cubic SrTiO3 (Pm-3m) with Nb on 12.5% of the Ti sites (2.1×10²¹ cm⁻³), periodic array of neutral dopants, at the undoped r2SCAN lattice, no spin-orbit coupling
functional: LAK on r2SCAN geometries
remark: not checked against measurements; forms that distort the whole host were lower
VBM energy of the doped crystal relative to the pristine VBM, after alignment at the host cores: -0.166 eV
retained spectral weight at the valence band maximum (VBM): 99 %
projection of the VBM state onto Nb: 0.0 %
doping-induced conduction band edge shift (aligned at the host cores): -0.024 eV
unfolded spectral weight of the conduction band minimum: 87 %
Nb character of the CBM: 19 %

3.0×10²¹ cm⁻³ V-doped SiC (polytype 4H, P63mc, Si-site dopant fraction 6.25%), periodic array of neutral dopants, site beside 4 C (quasi-cubic), at the undoped r2SCAN lattice, no spin-orbit coupling
functional: LAK on r2SCAN geometries
remark: not checked against measurements
VBM energy of the doped crystal relative to the pristine VBM, after alignment at the host cores: -0.145 eV
retained spectral weight at the valence band maximum (VBM): 84 %
projection of the VBM state onto V: 1.1 %
minority-minus-majority spin splitting of the valence band maximum (VBM): 0.002 eV
doping-induced conduction band edge shift (aligned at the host cores): -0.084 eV
unfolded spectral weight of the conduction band minimum: 75 %

diamond (Fd-3m) with Sb_C defects at a concentration of 1.4×10²¹ cm⁻³ (site fraction 0.781%), non-SOC calculation, ordered array of neutral impurities, host at its undoped r2SCAN lattice constants
functional: TASK on r2SCAN geometries
remark: not checked against measurements
VBM energy of the doped crystal relative to the pristine VBM, after alignment at the host cores: 0.070 eV
retained spectral weight at the valence band maximum (VBM): 94 %
projection of the VBM state onto Sb: 4.0 %
doping-induced conduction band edge shift (aligned at the host cores): -0.108 eV
unfolded spectral weight of the conduction band minimum: 96 %
Sb character of the CBM: 6.8 %

2H-WSe2 (P63/mmc) substitutionally doped with chlorine to 5.0×10²⁰ cm⁻³ (1.56% of the selenium sites), bulk layered structure, periodically repeated neutral impurities, r2SCAN+rVV10 lattice of the pure host, spin-orbit coupling not included
functional: LAK on r2SCAN+rVV10 geometries
remark: not checked against measurements
VBM energy of the doped crystal relative to the pristine VBM, after alignment at the host cores: -0.023 eV
retained spectral weight at the valence band maximum (VBM): 99 %
projection of the VBM state onto Cl: 0.2 %
minority-minus-majority spin splitting of the valence band maximum (VBM): 0.013 eV
doping-induced conduction band edge shift (aligned at the host cores): -0.057 eV
unfolded spectral weight of the conduction band minimum: 90 %

Cl-substituted rutile GeO2 (P42/mnm) ([Cl] = 1.5×10²¹ cm⁻³, 2.08% of O sites), non-SOC calculation, ordered array of neutral impurities, host at its undoped r2SCAN lattice constants
functional: TASK on r2SCAN geometries
remark: not checked against measurements
VBM energy of the doped crystal relative to the pristine VBM, after alignment at the host cores: -0.020 eV
retained spectral weight at the valence band maximum (VBM): 96 %
projection of the VBM state onto Cl: 1.9 %
doping-induced conduction band edge shift (aligned at the host cores): -0.060 eV
unfolded spectral weight of the conduction band minimum: 97 %
Cl character of the CBM: 1.4 %

Pb-doped 4H-SiC (P6₃mc, 1.56% of Si sites substituted, 7.6×10²⁰ cm⁻³), ordered array of neutral impurities on hexagonal (h) sites, 4 nearest-neighbor C, pure host's r2SCAN lattice, local symmetry 3m, spin-orbit coupling neglected
functional: LAK on r2SCAN geometries
remark: not checked against measurements; another form is close in energy, and other methods may prefer it
VBM energy of the doped crystal relative to the pristine VBM, after alignment at the host cores: 0.041 eV
retained spectral weight at the valence band maximum (VBM): 87 %
projection of the VBM state onto Pb: 3.3 %
doping-induced conduction band edge shift (aligned at the host cores): 0.012 eV
unfolded spectral weight of the conduction band minimum: 92 %
Pb character of the CBM: 1.0 %

anatase TiO2 (I41/amd) with a 6.25% Hf fraction on the Ti sublattice (1.8×10²¹ cm⁻³), non-SOC calculation, ordered array of neutral impurities, host at its undoped r2SCAN lattice constants
functional: LAK on r2SCAN geometries
remark: not checked against measurements
VBM energy of the doped crystal relative to the pristine VBM, after alignment at the host cores: -0.021 eV
retained spectral weight at the valence band maximum (VBM): 99 %
projection of the VBM state onto Hf: 0.4 %
doping-induced conduction band edge shift (aligned at the host cores): 0.036 eV
unfolded spectral weight of the conduction band minimum: 92 %
Hf character of the CBM: 0.6 %

BAs (F-43m) with O on 1.56% of the As sites (5.7×10²⁰ cm⁻³), periodic array of neutral dopants, at the undoped r2SCAN lattice, site symmetry mm2, no spin-orbit coupling
functional: TASK on r2SCAN geometries
remark: not checked against measurements; another form is close in energy, and other methods may prefer it
VBM energy of the doped crystal relative to the pristine VBM, after alignment at the host cores: -0.047 eV
retained spectral weight at the valence band maximum (VBM): 80 %
projection of the VBM state onto O: 1.3 %
minority-minus-majority spin splitting of the valence band maximum (VBM): -0.014 eV
doping-induced conduction band edge shift (aligned at the host cores): 0.012 eV
unfolded spectral weight of the conduction band minimum: 65 %

Tl-doped 4H-SiC (P6₃mc, 1.56% of C sites substituted, 7.6×10²⁰ cm⁻³), ordered array of neutral impurities on hexagonal (h) sites, 4 nearest-neighbor Si, pure host's r2SCAN lattice, local symmetry 3m, spin-orbit coupling neglected
functional: TASK on r2SCAN geometries
remark: not checked against measurements; another form is close in energy, and other methods may prefer it
VBM energy of the doped crystal relative to the pristine VBM, after alignment at the host cores: -0.117 eV
retained spectral weight at the valence band maximum (VBM): 86 %
projection of the VBM state onto Tl: 0.6 %
minority-minus-majority spin splitting of the valence band maximum (VBM): 0.011 eV
doping-induced conduction band edge shift (aligned at the host cores): 0.008 eV
unfolded spectral weight of the conduction band minimum: 93 %

heavily C-doped InN (P6₃mc) at a doping level of 8.9×10²⁰ cm⁻³ (2.78% of In replaced), neutral-dopant supercell, cell held at the pristine r2SCAN lattice, mirror-only site symmetry, spin-orbit coupling omitted
functional: LAK on r2SCAN geometries
remark: not checked against measurements
VBM energy of the doped crystal relative to the pristine VBM, after alignment at the host cores: -0.028 eV
retained spectral weight at the valence band maximum (VBM): 73 %
projection of the VBM state onto C: 0.1 %
doping-induced conduction band edge shift (aligned at the host cores): -0.136 eV
unfolded spectral weight of the conduction band minimum: 72 %
C character of the CBM: 0.8 %

Ge-substituted In2O3 (Ia-3, 1.56% of In atoms replaced, dopant density 4.8×10²⁰ cm⁻³), periodic supercell, dopant charge state q = 0, site next to 6 O, undoped r2SCAN cell parameters, site point group -3, SOC not included
functional: LAK on r2SCAN geometries
remark: not checked against measurements; another form is close in energy, and other methods may prefer it
VBM energy of the doped crystal relative to the pristine VBM, after alignment at the host cores: -0.004 eV
retained spectral weight at the valence band maximum (VBM): 95 %
projection of the VBM state onto Ge: 0.0 %
doping-induced conduction band edge shift (aligned at the host cores): -0.056 eV
unfolded spectral weight of the conduction band minimum: 99 %
Ge character of the CBM: 1.2 %

MgZnO2:Al (space group Pmc2₁) with Al substituting 6.25% of Mg, [Al_Mg] = 1.3×10²¹ cm⁻³, long-range-ordered alloy, regularly spaced neutral dopants, constrained to the pristine r2SCAN cell, no SO coupling
functional: r2SCAN
remark: not checked against measurements
VBM energy of the doped crystal relative to the pristine VBM, after alignment at the host cores: -0.050 eV
retained spectral weight at the valence band maximum (VBM): 95 %
projection of the VBM state onto Al: 0.1 %
doping-induced conduction band edge shift (aligned at the host cores): -0.105 eV
unfolded spectral weight of the conduction band minimum: 99 %
Al character of the CBM: 1.2 %

Fd-3m germanium host with magnesium impurities at 3.12% occupancy of the Ge site (1.4×10²¹ cm⁻³), neutral dopants in a periodic supercell, undoped r2SCAN lattice parameters, without SOC, CBM taken at L
functional: LAK on r2SCAN geometries
remark: not checked against measurements
VBM energy of the doped crystal relative to the pristine VBM, after alignment at the host cores: 0.351 eV
retained spectral weight at the valence band maximum (VBM): 82 %
projection of the VBM state onto Mg: 2.1 %
doping-induced conduction band edge shift (aligned at the host cores): 0.136 eV
unfolded spectral weight of the conduction band minimum: 82 %
Mg character of the CBM: 0.2 %

β-Ga2O3 (space group C2/m) doped with 1.6×10²¹ cm⁻³ V (4.17% substitution on the Ga sublattice), ordered array of neutral impurities, 6 nearest-neighbor O, pure host's r2SCAN lattice, local symmetry Cs, spin-orbit coupling neglected
functional: HSE06 on r2SCAN geometries
remark: not checked against measurements
VBM energy of the doped crystal relative to the pristine VBM, after alignment at the host cores: -0.008 eV
retained spectral weight at the valence band maximum (VBM): 99 %
projection of the VBM state onto V: 0.1 %
minority-minus-majority spin splitting of the valence band maximum (VBM): 0.004 eV
doping-induced conduction band edge shift (aligned at the host cores): 0.117 eV
unfolded spectral weight of the conduction band minimum: 98 %

Si (Fd-3m) with S on 1.56% of the Si sites (7.7×10²⁰ cm⁻³), periodic array of neutral dopants, at the undoped r2SCAN lattice, no spin-orbit coupling
functional: HSE06 on r2SCAN geometries
remark: not checked against measurements; its carriers are neither clearly free nor bound
VBM energy of the doped crystal relative to the pristine VBM, after alignment at the host cores: -0.093 eV
retained spectral weight at the valence band maximum (VBM): 96 %
projection of the VBM state onto S: 1.5 %

β-Ga2O3 (C2/m) with Ce on 1.67% of the Ga sites (6.3×10²⁰ cm⁻³), periodic array of neutral dopants, site beside 6 O, at the undoped r2SCAN lattice, no spin-orbit coupling
functional: r2SCAN
remark: not checked against measurements; dopant states pin the Fermi level, so the carrier count is an estimate
VBM energy of the doped crystal relative to the pristine VBM, after alignment at the host cores: -0.009 eV
retained spectral weight at the valence band maximum (VBM): 95 %
projection of the VBM state onto Ce: 0.2 %
minority-minus-majority spin splitting of the valence band maximum (VBM): 0.001 eV
doping-induced conduction band edge shift (aligned at the host cores): 0.064 eV
unfolded spectral weight of the conduction band minimum: 96 %

BAs (F-43m) with S on 3.12% of the As sites (1.1×10²¹ cm⁻³), periodic array of neutral dopants, at the undoped r2SCAN lattice, no spin-orbit coupling
functional: LAK on r2SCAN geometries
remark: not checked against measurements
VBM energy of the doped crystal relative to the pristine VBM, after alignment at the host cores: -0.085 eV
retained spectral weight at the valence band maximum (VBM): 98 %
projection of the VBM state onto S: 1.1 %
doping-induced conduction band edge shift (aligned at the host cores): -0.114 eV
unfolded spectral weight of the conduction band minimum: 95 %
S character of the CBM: 6.5 %

β-Ga2O3 (space group C2/m) doped with 1.6×10²¹ cm⁻³ Mn (4.17% substitution on the Ga sublattice), ordered array of neutral impurities, 6 nearest-neighbor O, pure host's r2SCAN lattice, local symmetry Cs, spin-orbit coupling neglected
functional: TASK on r2SCAN geometries
remark: not checked against measurements; another form is close in energy, and other methods may prefer it
VBM energy of the doped crystal relative to the pristine VBM, after alignment at the host cores: 0.003 eV
retained spectral weight at the valence band maximum (VBM): 97 %
projection of the VBM state onto Mn: 4.4 %
minority-minus-majority spin splitting of the valence band maximum (VBM): 0.013 eV
doping-induced conduction band edge shift (aligned at the host cores): 0.107 eV
unfolded spectral weight of the conduction band minimum: 98 %